First-principles data

Fm-3m TaC(100) on I4/mmm In(110) / r2SCAN+rVV10 / ideal work of separation (W_sep): 1.11 J m⁻² / d_min (film–substrate): 2.66 Å / work function of TaC minus that of In: -0.425 eV
Im-3m Ta(110) on Fm-3m NbC(100) / r2SCAN+rVV10 / ideal work of separation (W_sep): 4.52 J m⁻² / d_min (film–substrate): 2.17 Å / work function of Ta minus that of NbC: 1.25 eV
Pnma SrGd2O4(100) on P21/m V2O5(001) / r2SCAN+rVV10 / ideal work of separation (W_sep): 0.796 J m⁻² / d_min (film–substrate): 2.47 Å / dipole-induced potential shift at the interface: -3.07 eV
P3121 Se(10-10) on P212121 As2O5(110), fit 2 / r2SCAN+rVV10 / ideal work of separation (W_sep): 0.357 J m⁻² / d_min (film–substrate): 1.64 Å / dipole-induced potential shift at the interface: -1.85 eV
hexagonal Ho(0001) on top of orthorhombic NiSi(111) / r2SCAN+rVV10 / ideal work of separation (W_sep): 3.96 J m⁻² / d_min (film–substrate): 2.56 Å / work function of Ho minus that of NiSi: -1.11 eV
body-centered cubic W(111) on top of tetragonal WSi2(110) / r2SCAN+rVV10 / ideal work of separation (W_sep): 4.69 J m⁻² / d_min (film–substrate): 2.37 Å / work function of W minus that of WSi2: -0.0939 eV
Fm-3m Al(110) on Fd-3m ZnAl2O4(110) / r2SCAN+rVV10 (remark: this method failed a lab check: work of separation) / ideal work of separation (W_sep): 1.68 J m⁻²
body-centered cubic Ta(110) on top of monoclinic TaAs2(10-1), fit 3 / r2SCAN+rVV10 / ideal work of separation (W_sep): 3.11 J m⁻² / d_min (film–substrate): 2.45 Å / work function of Ta minus that of TaAs2: -0.0310 eV
orthorhombic AlGaN2(010) [wurtzite (10-10)] on top of orthorhombic InGaN2(100) [wurtzite (11-20)], fit 2 / r2SCAN+rVV10 / ideal work of separation (W_sep): 1.59 J m⁻² / d_min (film–substrate): 1.96 Å / dipole-induced potential shift at the interface: 0.566 eV
body-centered cubic W(110) on top of orthorhombic V2B3(010) / r2SCAN+rVV10 / ideal work of separation (W_sep): 5.24 J m⁻² / d_min (film–substrate): 2.49 Å / work function of W minus that of V2B3: 0.907 eV
Pnma PdSi(101) on Fddd TiSi2(010) / r2SCAN+rVV10 / ideal work of separation (W_sep): 2.55 J m⁻² / d_min (film–substrate): 2.33 Å / work function of PdSi minus that of TiSi2: 0.525 eV
hexagonal Ti(0001) on top of orthorhombic Sb2S3(101) / r2SCAN+rVV10 (remark: this method failed a lab check: work of separation) / ideal work of separation (W_sep): 3.53 J m⁻²